Computed values

Ge3 N8 Si1 Sn2 in Cm by AM05 → theoretical band gap 0.86 eV